r2SCAN run on BaAu2SnSe4 [C2221] finished: shear modulus = 12 GPa, Young's modulus = 31 GPa
HSE06 run on cristobalite-like BPO4 finished: calculated least direct gap = 9.62 eV, density = 2.73 g/cm³, energy above competing phases = -195 meV/atom [experimental value: density = 2.802 g/cm³ (high-cristobalite type, X-ray density)]
r2SCAN run on LaY2Co [Pnma], point defect N_i (remark: in a cell of 16 atoms) finished: binding energy of one added N atom = 3.26 eV, volume that one added N atom takes up = 0.3 Å³
HSE06 run on Ca2GeO4 [Pnma] finished: calculated least direct gap = 5.56 eV
r2SCAN run on EuCo2B2 [I4/mmm] finished: formation energy = -0.37 eV per atom
r2SCAN run on Mo20FeSi42 [P2] finished: largest atomic moment = 2.03 μB, magnetisation = 0.00 T, lead of parallel spins over the best other order = -16 meV per magnetic atom
r2SCAN run on Pt2GeAsS2 [P21] finished: density = 9.51 g/cm³, cohesive energy = 4.54 eV/atom, states at Fermi level = 0.37 per eV per atom
r2SCAN run on NaCrTiO4(001) [Pnma] finished: ionization potential = 4.83 eV
PBEsol run on Sc5Ni3 [P63/mcm] finished: net magnetic moment = 0.00 μB per atom
r2SCAN run on MgAl2SnN4 [Pc] finished: formation energy = -1.06 eV per atom
PBEsol run on Ho2ScHfB8 [P6/mmm], (11-28) surface finished: surface energy = 2.75 J/m²
r2SCAN run on BaSr2AgCdS3F3 [P-4m2], (103) surface finished: surface energy = 0.73 J/m²